Calculated properties

Within SevenNet-0 (machine-learned potential), a (110)-oriented surface of BrCaPSr [P4/mmm] (9.2 Å film) is found to have a surface energy per unit area of 0.30 J m⁻².
Within PBE, the (10-10) surface of delafossite AgInO2 [R-3m] (4.8 Å film) is found to have a surface energy per unit area of 1.36 J m⁻².
A (001)-oriented surface of Mg3O5Zn2 [Immm] (15.0 Å film) was studied in PBEsol, where its surface energy per unit area equals 2.17 J m⁻².
The (110) surface of Fe2CoCu [Pmmm] (6.2 Å film) was studied in EAM (force field), where its surface energy per unit area equals 1.50 J m⁻².
A (010)-oriented surface of CoGeNiSi [Pmc21] (11.6 Å film) was studied in revPBE (remark: doubtful: it includes the strain energy of another functional's geometry), where its surface energy per unit area equals 1.88 J m⁻².
Within WC, the (110) surface of B2 GaCo [Pm-3m] (8.2 Å film) (remark: doubtful: it includes the strain energy of another functional's geometry) is found to have a surface energy per unit area of 1.90 J m⁻².
Within PBE, the (11-20) surface of NbMoCN [P63mc] (7.3 Å film) is found to have a surface energy per unit area of 2.89 J m⁻².
A (11-20)-oriented surface of LuNi2Sb2Sc [R3m] (6.5 Å film) was studied in PBE (remark: doubtful: it includes the strain energy of another functional's geometry), where its surface energy per unit area equals 1.32 J m⁻².
Within PBEsol+D3(BJ), a (010)-oriented surface of Al2As5BIn2 [Cm] (7.9 Å film) (remark: doubtful: it includes the strain energy of another functional's geometry) is found to have a surface energy per unit area of 0.87 J m⁻².
Within PBE, a (10-10)-oriented surface of w-AlN (10.8 Å film) is found to have a surface energy per unit area of 2.17 J m⁻².
The (110) surface of fcc Ca [Fm-3m] (17.4 Å film) was studied in WC (remark: doubtful: it includes the strain energy of another functional's geometry), where its surface energy per unit area equals 0.59 J m⁻².
Within LDA, the (11-20) surface of Sn3SeTe2 [P-3m1] (8.9 Å film) (remark: doubtful: it includes the strain energy of another functional's geometry) is found to have a surface energy per unit area of 0.39 J m⁻².
Within BLYP+D3, a (11-20)-oriented surface of Al3GaSb4 [R3m] (6.5 Å film) (remark: doubtful: it includes the strain energy of another functional's geometry) is found to have a surface energy per unit area of 0.73 J m⁻².
Within MACE-MPA-0 (machine-learned potential), a (110)-oriented surface of InLiO [P4/mmm] (6.2 Å film) is found to have a surface energy per unit area of 0.59 J m⁻².
Within RPBE, a (010)-oriented surface of baddeleyite-type O2Ti (9.7 Å film) (remark: doubtful: it includes the strain energy of another functional's geometry) is found to have a surface energy per unit area of 1.87 J m⁻². Measurements on O2Ti (rutile, P42/mnm) find a mean surface energy of 2.2 J/m² (surface enthalpy).
Within PET-OMat-S (machine-learned potential), a (001)-oriented surface of PtSiTi [Pnma] (14.8 Å film) is found to have a surface energy per unit area of 2.08 J m⁻².
Within PET-OMat-S (machine-learned potential), a (11-20)-oriented surface of C2N2Nb3Ti [P-6m2] (4.6 Å film) is found to have a surface energy per unit area of 2.59 J m⁻².
A (110)-oriented surface of L21 MnNi2Sn (8.6 Å film) was studied in MACE-MPA-0 (machine-learned potential), where its surface energy per unit area equals 1.28 J m⁻².
Within MACE-MPA-0 (machine-learned potential), a (010)-oriented surface of Al6AuLa2Pt [Cm] (6.5 Å film) is found to have a surface energy per unit area of 1.16 J m⁻².
A (001)-oriented surface of rock-salt OZn [Fm-3m] (6.4 Å film) was studied in PW91 (remark: doubtful: it includes the strain energy of another functional's geometry), where its surface energy per unit area equals 0.53 J m⁻².
A (100)-oriented surface of O5TiW [Pmn21] (7.6 Å film) was studied in PET-OMat-S (machine-learned potential), where its surface energy per unit area equals 0.50 J m⁻².
The (001) surface of C54 TiSi2 [Fddd] (10.7 Å film) was studied in PET-MAD-S 1.6 (machine-learned potential), where its surface energy per unit area equals 1.96 J m⁻².
Within PBEsol, a (010)-oriented surface of Hg2STe2Zn [Imm2] (6.6 Å film) is found to have a surface energy per unit area of 0.26 J m⁻².
Within PBE, the (11-20) surface of Zn3SSeTe [P3m1] (8.2 Å film) is found to have a surface energy per unit area of 0.22 J m⁻².